{"compound": "Si–Si bond rupture on H₂O attack in aqueous medium (silicon represented by the cluster Si(SiH3)2(OH)–SiH3)", "system": "no further explicit waters, etchant at 1 mol/L, direct path with no adduct", "method": "DLPNO-CCSD(T)/CBS//B3LYP-D4 plus ωB97M-V/SMD solvation", "remark": "this method missed its lab check", "Gibbs energy of the transition state relative to the separated reactants (Si-O forms, Si-Si breaks and H transfer, 25 °C) [kJ/mol]": 161.0, "ΔG_PC relative to isolated reactants (T = 25 °C) [kJ mol⁻¹]": -64.6}
{"compound": "Ge-H oxidation in Ge(GeH3)2(SiH3)-H (SiGe model cluster) by CH3COOOH(aq)", "system": "oxidation in a single elementary step, 1 molar etchant, 3 more waters included explicitly", "method": "ωB97M-V/C-PCM//B3LYP-D4", "remark": "this method missed its lab check; probably too high, as this functional overestimates saddles with a long O-O bond", "Gibbs free energy of the transition state (Ge–O and H–O formation, Ge–H and O–O cleavage) relative to the separated reactants at 25 °C [kJ mol⁻¹]": 140.3}
{"compound": "aqueous cleavage of the Sn-O bond of Sn(CH3)(OH)2-OSn(OH)2CH3 (a cluster model of a tin-oxo resist) by OH⁻", "system": "microsolvated by 3 additional H2O, c(etchant) = 1 mol/L, bond hydrolysis", "method": "LC-ωPBE-D3(BJ)/SMD//B3LYP-D4", "remark": "this method missed its lab check; no saddle was found, so a constrained structure stands in for it; includes the metal's uptake of water; the metal may hold too few waters; forms with a further bridge, which can be much lower, were left out", "relative Gibbs free energy of the Sn–O cleavage TS at 25 °C (separated reactants = 0) [kJ mol⁻¹]": -21.8}
{"compound": "aqueous-phase hydrolysis of the Ta-O linkage by H3O⁺ in the TaO(OH)2-OTaO(OH)2 cluster representing Ta2O5", "system": "1 further explicit water, etchant at 1 mol/L, hydrolysis", "method": "PBE0-D3(BJ)/SMD//B3LYP-D4", "remark": "this method missed its lab check; in ωB97M-V/SMD it lies below a neighboring minimum, so is no barrier from that side; includes the metal's uptake of water; the metal may hold too few waters; with so few waters the separated reactants lie too high, so the etchant seems too reactive; forms with a further bridge, which can be much lower, were left out", "relative Gibbs free energy of the Ta–O cleavage TS at 25 °C (separated reactants = 0) [kJ mol⁻¹]": 4.2}
{"compound": "Si–H oxidation in Si(GeH3)(SiH3)2–H (SiGe cluster model) by H2O2(aq)", "system": "oxidation in a single elementary step, 1 molar etchant, 3 more waters included explicitly", "method": "ωB97M-V/C-PCM//B3LYP-D4", "remark": "this method missed its lab check; probably too high, as this functional overestimates saddles with a long O-O bond", "G(TS) − G(separated reactants) at 25 °C for the step that forms Si–O and H–O, breaks Si–H and O–O and transfers 4 H [kJ mol⁻¹]": 189.0}
{"compound": "wet-chemical oxidation of the Ge-H bond in GeH(GeH3)2-H (cluster model for Ge) with an aqueous H2O2 solution", "system": "oxidation in a single elementary step, 1 molar etchant, 6 more waters included explicitly", "method": "ωB97M-V/SMD//B3LYP-D4", "remark": "this method missed its lab check; probably too high, as this functional overestimates saddles with a long O-O bond", "Gibbs energy of the transition state relative to the separated reactants (Ge-O forms, H-O forms, Ge-H breaks, O-O breaks and H transfer, 25 °C) [kJ/mol]": 159.7}
{"compound": "the aqueous cleavage of the Ti-O bond of Ti(OH)3-OTi(OH)3 (a cluster model of TiO2) by NH2OH (by its O)", "system": "3 further explicit waters, etchant at 1 mol/L, direct path with no adduct", "method": "ωB97M-V/C-PCM//B3LYP-D4", "remark": "this method missed its lab check; in ωB97M-V/SMD it lies below a neighboring minimum, so is no barrier from that side; includes the metal's uptake of water; the metal may hold too few waters; forms with a further bridge, which can be much lower, were left out", "Gibbs energy of the transition state relative to the separated reactants (Ti-O forms and Ti-O breaks, 25 °C) [kJ/mol]": 30.8}
{"compound": "oxidative reaction of CH3C(O)OOH with the Ge–Ge linkage of GeH(GeH3)2–GeH3 (a molecular model of germanium) in aqueous medium", "system": "oxidation in a single elementary step, 1 molar etchant, 3 more waters included explicitly", "method": "ωB97M-V/SMD//B3LYP-D4", "remark": "this method missed its lab check; probably too high, as this functional overestimates saddles with a long O-O bond", "Gibbs energy of the transition state relative to the separated reactants (2 Ge-O bonds form, Ge-Ge breaks and O-O breaks, 25 °C) [kJ/mol]": 148.7}
{"compound": "acid-promoted hydrolysis of the Sn–N linkage in Sn(OH)3-NHSn(OH)3, a molecular model of surface-oxidised tin nitride, by H3O⁺ in the aqueous phase", "system": "microsolvated by 3 additional H2O, c(etchant) = 1 mol/L, bond hydrolysis", "method": "LC-ωPBE-D3(BJ)/SMD//B3LYP-D4", "remark": "this method missed its lab check; no saddle was found, so a constrained structure stands in for it; includes the metal's uptake of water; the metal may hold too few waters; forms with a further bridge, which can be much lower, were left out", "relative Gibbs free energy of the Sn–N cleavage TS at 25 °C (separated reactants = 0) [kJ mol⁻¹]": -37.6}
{"compound": "the aqueous cleavage of the Si-O bond of Si(CH3)3-OSi(CH3)3 by acid hydrolysis with H3O⁺", "system": "3 further explicit waters, etchant at 1 mol/L, direct path with no adduct", "method": "r²SCAN-D4/SMD//B3LYP-D4", "remark": "this method missed its lab check; a structure keeps a stray imaginary mode; probably too high, as the hydronium must stay beside the bond", "Gibbs energy of the transition state relative to the separated reactants (Si-O forms and Si-O breaks, 25 °C) [kJ/mol]": 94.6}
{"compound": "wet-chemical step in which aqueous HF2⁻ breaks the Si-Cl bond on post-halogen-etch silicon (modeled as the cluster Si(SiH3)3-Cl)", "system": "reactants plus 3 explicit H2O, etchant conc. 1 M, direct non-adduct route", "method": "r²SCAN-D4/SMD//B3LYP-D4", "remark": "this method missed its lab check; no saddle was found, so a constrained structure stands in for it", "Gibbs free energy of the transition state (Si–F formation, Si–Cl cleavage) relative to the separated reactants at 25 °C [kJ mol⁻¹]": 61.3}
{"compound": "oxidative attack of H2SO5 on the Si–Ge bond of the Si(GeH3)(OH)2–GeH3 cluster model of SiGe in water", "system": "3 more explicit waters, c(etchant) = 1 mol/L, etchant preassembled, oxidation in one step", "method": "ωB97M-V/SMD//B3LYP-D4", "remark": "this method missed its lab check; a structure keeps a stray imaginary mode", "Gibbs energy of the transition state relative to the separated reactants (Si-O forms, Ge-O forms, Si-Ge breaks, O-O breaks and 2 H transfers, 25 °C) [kJ/mol]": 97.6}
{"compound": "aqueous oxidation of the Ge-H bond of GeH(GeH3)2-H (a cluster model of germanium) by H2O2 with HF", "system": "3 more explicit waters, c(etchant) = 1 mol/L, etchant preassembled, oxidation in one step", "method": "ωB97M-V/C-PCM//B3LYP-D4", "remark": "this method missed its lab check; probably too high, as this functional overestimates saddles with a long O-O bond", "Gibbs energy of the transition state relative to the separated reactants (Ge-O forms, H-O forms, Ge-H breaks, O-O breaks and H transfer, 25 °C) [kJ/mol]": 163.3}
{"compound": "Ge–H bond rupture by F⁻(aq) in the Ge model cluster GeH(GeH3)2–H", "system": "no further explicit waters, etchant at 1 mol/L, direct path with no adduct", "method": "r²SCAN-D4/SMD//B3LYP-D4", "remark": "this method missed its lab check; no saddle was found, so a constrained structure stands in for it; in ωB97M-V/SMD it lies below a neighboring minimum, so is no barrier from that side; with so few waters the separated reactants lie too high, so the etchant seems too reactive", "Gibbs free energy of the transition state (Ge–F formation, Ge–H cleavage) relative to the separated reactants at 25 °C [kJ mol⁻¹]": 107.8}
{"compound": "Ge-H oxidation in GeH2(SiH3)-H (SiGe model cluster) by CH3COOOH(aq)", "system": "oxidation in a single elementary step, 1 molar etchant, 3 more waters included explicitly", "method": "ωB97M-V/SMD//B3LYP-D4", "remark": "this method missed its lab check; probably too high, as this functional overestimates saddles with a long O-O bond", "Gibbs free energy of the transition state (Ge–O and H–O formation, Ge–H and O–O cleavage) relative to the separated reactants at 25 °C [kJ mol⁻¹]": 133.9}
{"compound": "the aqueous cleavage of the Zr-N bond of Zr(OH)3-NHZr(OH)3 (a cluster model of the oxidised surface of a nitride of Zr) by water", "system": "3 further explicit waters, in pure water, hydrolysis", "method": "r²SCAN-D4/SMD//B3LYP-D4", "remark": "this method missed its lab check; no saddle was found, so a constrained structure stands in for it; includes the metal's uptake of water; the metal may hold too few waters; forms with a further bridge, which can be much lower, were left out", "relative Gibbs free energy of the Zr–N cleavage TS at 25 °C (separated reactants = 0) [kJ mol⁻¹]": -89.0}
{"compound": "oxidative attack of H2O2 on the Ge–Sn bond of the GeH2(OH)–SnH3 cluster model of GeSn in water", "system": "oxidation in a single elementary step, 1 molar etchant, 3 more waters included explicitly", "method": "ωB97M-V/C-PCM//B3LYP-D4", "remark": "this method missed its lab check; probably too high, as this functional overestimates saddles with a long O-O bond", "Gibbs energy of the transition state relative to the separated reactants (Ge-O forms, Sn-O forms, Ge-Sn breaks, O-O breaks and 2 H transfers, 25 °C) [kJ/mol]": 148.2}
{"compound": "Ge-H oxidation in Ge(SiH3)3-H (SiGe model cluster) by CH3COOOH(aq)", "system": "oxidation in a single elementary step, 1 molar etchant, 3 more waters included explicitly", "method": "ωB97M-V/C-PCM//B3LYP-D4", "remark": "this method missed its lab check; probably too high, as this functional overestimates saddles with a long O-O bond", "Gibbs free energy of the transition state (Ge–O and H–O formation, Ge–H and O–O cleavage) relative to the separated reactants at 25 °C [kJ mol⁻¹]": 138.6}
{"compound": "aqueous cleavage of the Si-O bond of Si(CH3)2(OSi(CH3)3)-OSi(CH3)3 by acid hydrolysis with H3O⁺", "system": "reactants plus 3 explicit H2O, etchant conc. 1 M, direct non-adduct route", "method": "ωB97M-V/C-PCM//B3LYP-D4", "remark": "this method missed its lab check; the vibrations don't confirm a saddle; probably too high, as the hydronium must stay beside the bond", "Gibbs energy of the transition state relative to the separated reactants (Si-O forms, Si-O breaks and H transfer, 25 °C) [kJ/mol]": 92.7}
{"compound": "aqueous oxidation of the Ge-Ge bond of GeH(GeH3)(SiH3)-GeH3 (a cluster model of SiGe) by HO2⁻", "system": "oxidation in a single elementary step, 1 molar etchant, 3 more waters included explicitly", "method": "ωB97M-V/SMD//B3LYP-D4", "remark": "this method missed its lab check; probably too high, as this functional overestimates saddles with a long O-O bond", "Gibbs energy of the transition state relative to the separated reactants (2 Ge-O bonds form, Ge-Ge breaks and O-O breaks, 25 °C) [kJ/mol]": 122.4}
{"compound": "the aqueous cleavage of the Si-Cl bond of SiH3-Cl by OH⁻", "system": "3 further explicit waters, etchant at 1 mol/L, direct path with no adduct", "method": "DLPNO-CCSD(T)/CBS//B3LYP-D4 plus ωB97M-V/SMD solvation", "remark": "this method missed its lab check; no saddle was found, so a constrained structure stands in for it; in ωB97M-V/SMD it lies below a neighboring minimum, so is no barrier from that side", "transition-state free energy relative to infinitely separated reactants at 25 °C (Si–O bond forms as Si–Cl bond breaks, with H transfer) [kJ mol⁻¹]": 31.7}
{"compound": "aqueous-phase scission of the germanium–tellurium bond in GeH2(OH)-TeGeH3 (a molecular model for GeTe) by H3PO4", "system": "reactants plus 3 explicit H2O, etchant conc. 1 M, direct non-adduct route", "method": "PBE0-D3(BJ)/SMD//B3LYP-D4", "remark": "this method missed its lab check; the vibrations don't confirm a saddle", "Gibbs free energy of the transition state (Ge–O formation, Ge–Te cleavage) relative to the separated reactants at 25 °C [kJ mol⁻¹]": 70.9}
{"compound": "oxidation of the Si-Si linkage in Si(SiH3)2(OH)-SiH3 (a molecular model of silicon) in aqueous media with H2O2 as the oxidant", "system": "no further explicit waters, etchant at 1 mol/L, one-step oxidation", "method": "DLPNO-CCSD(T)/CBS//B3LYP-D4 plus ωB97M-V/SMD solvation", "remark": "this method missed its lab check; a closed shell was kept, though an open one is lower", "Gibbs energy of the transition state relative to the separated reactants (2 Si-O bonds form, Si-Si breaks, O-O breaks and H transfer, 25 °C) [kJ/mol]": 125.9}
{"compound": "wet-chemical step in which aqueous OH⁻ breaks the Si-Cl bond on post-halogen-etch silicon (modeled as the cluster SiH(SiH3)2-Cl)", "system": "reactants plus 3 explicit H2O, etchant conc. 1 M, direct non-adduct route", "method": "LC-ωPBE-D3(BJ)/SMD//B3LYP-D4", "remark": "this method missed its lab check; no saddle was found, so a constrained structure stands in for it; in ωB97M-V/SMD it lies below a neighboring minimum, so is no barrier from that side", "transition-state free energy relative to infinitely separated reactants at 25 °C (Si–O bond forms as Si–Cl bond breaks, with H transfer) [kJ mol⁻¹]": 38.3}